Calculated properties

TaMnCrS$_6$ (#8) by r2SCAN+rVV10 (remark: doubtful: the cell and its end members may not have kept one structure) -> TaMn$_2$S$_6$–TaCr$_2$S$_6$ mixing energy (C2/m endmembers as reference) -42.88 meV/atom